DFT results

[DFT-PBEsol] Cs2PdTe2 (Immm): volume = 37.1 Å³/atom
[DFT-r2SCAN] orthorhombic Ag4Au4Sn (Imm2, no. 44): density = 13.69 g/cm³, mean distance to the nearest neighbour = 2.898 Å, lattice constant a = 4.110 Å, lattice constant b = 8.847 Å, lattice constant c = 8.924 Å, mean distance from Au to its 12 nearest neighbours = 2.940 Å
[r²SCAN+rVV10] CsCl-type CoSi (Pm-3m), In substituting for Co, 1 in 16 (remark: doubtful: it includes the strain energy of another functional's geometry): substitution energy = 6.44 eV
[HSE12] orthorhombic Cu2In (Cmcm, no. 63), neutral O interstitial (O_i), supercell of 36 atoms: density of states within about 0.4 eV of the Fermi level = 0.209 states/eV per atom
[DFT-r2SCAN] TlInF3 (I4/mmm), (101) surface, 12.7 Å film: surface energy = 0.66 J/m2
[DFT-HSE06] CoPt2Ni, (100) film, about 9 Å thick ({110} on the underlying tetragonal axes): density of states within about 0.2 eV of the Fermi level = 0.312 states/eV per atom, spin polarisation near the Fermi level = -14.10 %, largest spin moment on one atom = 2.446 μB
[rVV10] trigonal ordered TiMoS2.5Te1.5 (P3m1, no. 156), neutral vacant S site (VS) (site 4 of 5), supercell of 36 atoms: density of states within about 0.4 eV of the Fermi level = 0.605 states/eV per atom
[DFT-HSE06] stannite Cu2ZnGeS4 (I-42m), B substituting for Cu, 1 in 8: calculated gap between filled and empty levels = 0.000 eV
[DFT-HSE06] orthorhombic CrRu3(1 0 0) surface (Imm2, no. 44), 5.3 Å slab (remark: doubtful: it includes the strain energy of another functional's geometry): surface energy = 3.29 J/m2
[MS-B86bl] orthorhombic MoPd5(0 1 0) surface (Cmmm, no. 65), 11.6 Å slab (remark: doubtful: it includes the strain energy of another functional's geometry): surface energy = 1.45 J/m2
[AM05] BaCuAgO2 (C2/c): mean electron effective mass = 0.40 m_e
[DFT-r2SCAN] YFe2GeP (I4mm), (100) surface, 5.8 Å film (remark: doubtful): surface energy = 1.66 J/m2
[BEEF-vdW] cubic TiW2Mn (F-43m, no. 216): density of states within about 0.4 eV of the Fermi level = 0.686 states/eV per atom
[DFT-r2SCAN] TiMn2S6, neutral S vacancy (next to 2 Mn and 1 Ti) in a sheet, 27-atom cell (remark: doubtful): ionization energy = 5.46 eV
[DFT-HSE06] Cd3Hg5Be2S2Te8 (Pm): formation energy = -0.36 eV/atom
[DFT (LDA)] VIr7 (Fm-3m): density of states within about 0.4 eV of the Fermi level = 0.810 states/eV per atom
[DFT-PBEsol] triclinic ordered Al0.125Ga0.875P0.5As0.5 (P-1, no. 2): density = 5.516 g/cm³, mean distance to the nearest neighbour = 2.556 Å, lattice constant a = 7.147 Å, lattice constant b = 7.193 Å, lattice constant c = 7.238 Å, mean distance from Al to its 6 nearest neighbours = 2.583 Å
[DFT-PBEsol] GdVO4 (I41/a), (001) surface, 8.5 Å film: electron affinity = 4.44 eV
[vdW-DF3-opt2] orthorhombic Ir3RuO8 (Immm, no. 71): volume = 10.7 Å³/atom
[DFT-PBEsol] monoclinic Na2Li2HfO4(0 0 1) surface (C2/m, no. 12), 18.4 Å slab (remark: doubtful: two programs disagree under PBEsol): electron affinity = 1.07 eV
[DFT-r2SCAN] tetragonal Rh4Ni5(1 0 0) surface (I4/mmm, no. 139), 15.5 Å slab: net magnetic moment = 0.93 μB/atom
[HSE12s] monoclinic Au8In(1 0 0) surface (C2/m, no. 12), 17.2 Å slab: calculated band gap = 0.00 eV
[DFT-PBEsol] tetragonal GdCoC (P4_2/mmc, no. 131): density of states within about 0.4 eV of the Fermi level = 0.757 states/eV per atom, spin polarisation near the Fermi level = 10.19 %, largest spin moment on one atom = 6.905 μB
[MACE-MPA-0+D3(BJ) (machine-learned potential)] monoclinic barium tin oxide(0 1 0) surface (C2/c, no. 15), 10.4 Å slab: surface energy = 1.04 J/m2
[DFT-HSE06] Pt2Bi3Te (P-3), Mo substituting for Bi, 1 in 18: density of states within about 0.4 eV of the Fermi level = 0.373 states/eV per atom
[DFT-r2SCAN] tetragonal BaTaRuAs2 (I-4m2, no. 119), Ga replacing As (GaAs), 1/10 substitution: substitution energy = 1.36 eV
[AM05] orthorhombic Fe2Co3PtNi2 (Cmmm, no. 65): density of states within about 0.4 eV of the Fermi level = 0.936 states/eV per atom, spin polarisation near the Fermi level = -51.26 %, largest spin moment on one atom = 2.762 μB
[vdW-DF2] Y2IrNiAl (Imm2): density of states within about 0.2 eV of the Fermi level = 0.795 states/eV per atom
[HSE06+D3(BJ)] monoclinic CuZrBr6 (C2, no. 5) (remark: doubtful): calculated widest gap near the Fermi level = 1.892 eV
[DFT-r2SCAN] SrAu2Cu (R-3m), (10-10) surface, 7.7 Å film: mean distance to the nearest neighbour = 2.726 Å, distance between the film's outermost nuclei = 6.205 Å, shortest distance between two atoms = 2.546 Å
[DFT-PBEsol] tetragonal MnFeNi2 (P4/mmm, no. 123), Al replacing Ni (AlNi), 1/16 substitution: lattice constant a = 3.485 Å, lattice constant c = 3.587 Å, mean distance from the doped site to its 12 nearest neighbours = 2.522 Å, change in volume per atom = 0.752 %
[DFT-PBEsol] tetragonal La2SnGe2 (P4/mbm, no. 127), neutral Sn on the Ge site (SnGe), supercell of 30 atoms: density of states within about 0.4 eV of the Fermi level = 0.457 states/eV per atom